Simulation summary

crystal  space group  case  functional  remark  result
hexagonal MgV<sub>4</sub>AlC<sub>2</sub>  P-6m2, #187  Ge substitutional on Al, 1 in 4  HSE06  -  density of states N(E) averaged over approximately E<sub>F</sub> ± 0.4 eV 0.437 states/eV per atom
hexagonal ScAgZn<sub>4</sub>  P6<sub>3</sub>mc, #186  -  HSE03  -  density of states N(E) averaged over approximately E<sub>F</sub> ± 0.4 eV 0.434 states/eV per atom
HfV5  P2/m  -  PBEsol  -  density of states N(E) averaged over approximately E<sub>F</sub> ± 0.4 eV 1.588 states/eV per atom
cubic NaPb<sub>4</sub>B<sub>3</sub>N<sub>6</sub>  Im-3m, #229  -  PBEsol  -  density of states N(E) averaged over approximately E<sub>F</sub> ± 0.4 eV 0.123 states/eV per atom; G<sub>H</sub> 35.22 GPa; E<sub>Hill</sub> 92.53 GPa; single-crystal elastic constant C11 135.3 GPa; single-crystal elastic constant C12 56.42 GPa; single-crystal elastic constant C44 32.65 GPa
rock-salt GaTe  Fm-3m, #225  Fe substitutional on Ga, 1 in 27  r²SCAN  doubtful  density of states N(E) averaged over approximately E<sub>F</sub> ± 0.4 eV 0.376 states/eV per atom
B1 CdO  -  -  MS0  -  density of states N(E) averaged over approximately E<sub>F</sub> ± 0.4 eV 0.247 states/eV per atom
tetragonal Hf<sub>3</sub>RuCu<sub>2</sub>  P4/mmm, #123  neutral Hf-site vacancy (next to 8 Cu), 24-atom cell  PBEsol  -  density of states N(E) averaged over approximately E<sub>F</sub> ± 0.4 eV 0.773 states/eV per atom
hexagonal Zr<sub>3</sub>Co<sub>2</sub>PtAl<sub>3</sub>  P-62m, #189  Rh substitutional on Co, 1 in 6  PBEsol  -  density of states N(E) averaged over approximately E<sub>F</sub> ± 0.4 eV 0.590 states/eV per atom
hcp Au  P63/mmc  -  optB86b-vdW  doubtful  density of states N(E) averaged over approximately E<sub>F</sub> ± 0.4 eV 0.323 states/eV per atom
Ca2Pt3CuAs4  P-4m2  -  r²SCAN  -  density of states N(E) averaged over approximately E<sub>F</sub> ± 0.4 eV 0.330 states/eV per atom
monoclinic In<sub>4</sub>HgSeTe<sub>2</sub>  P2/m, #10  -  PBEsol  -  density of states N(E) averaged over approximately E<sub>F</sub> ± 0.4 eV 0.380 states/eV per atom
BaMnAl3  Pm-3m  Ca substituting for Ba, 1 in 8  PBEsol  -  density of states N(E) averaged over approximately E<sub>F</sub> ± 0.4 eV 0.423 states/eV per atom
rhombohedral SrAg<sub>3</sub>Se<sub>3</sub>  R-3, #148  -  rev-vdW-DF2  -  density of states N(E) averaged over approximately E<sub>F</sub> ± 0.4 eV 0.664 states/eV per atom
hexagonal SnAg  P6<sub>3</sub>/mmc, #194  -  AM05  -  density of states N(E) averaged over approximately E<sub>F</sub> ± 0.4 eV 0.387 states/eV per atom
PbO2  Pnma  -  MS-B86bl  -  density of states N(E) averaged over approximately E<sub>F</sub> ± 0.4 eV 0.604 states/eV per atom
LaRh2P2  P4/nmm  neutral Rh vacancy (5-fold site), 40-atom cell  r²SCAN  -  density of states N(E) averaged over approximately E<sub>F</sub> ± 0.4 eV 0.533 states/eV per atom